Calculated properties

According to DFT (LDA), rhombohedral Ta4SnCa3O14 [R-3m] (remark: doubtful: it includes the strain energy of another functional's geometry) has an energy of mixing from Ca2Ta2O7 and Sn2Ta2O7 in the Fd-3m structure of -4.654 meV/atom.

At the DFT-PBEsol level, orthorhombic Ta2SnCaO7 [Imma] (remark: doubtful: the cell and its end members may not have kept one structure) shows an energy of mixing from Ca2Ta2O7 and Sn2Ta2O7 in the Fd-3m structure of -5.823 meV/atom.